DFT results

Q: What does DFT (r2SCAN) give for Hf3Zr3AlSb2 (P-62m, hexagonal)?
A: The states at the Fermi level is 0.31 per eV per atom.